First-principles data

According to r2SCAN with semicore states, a Ga atom (bonded to 4 O at 1.82 to 1.89 Å) (the highest in coupling of 3 such) in low-density amorphous structure of InGaZnO4 at 5.24 grams per cubic centimetre (defect-free, quenched sample 7) (remark: such values missed their lab check; a learned potential made the glass) has a ⁷¹Ga quadrupole coupling C_Q (eQV_zz/h) of 37.3 MHz.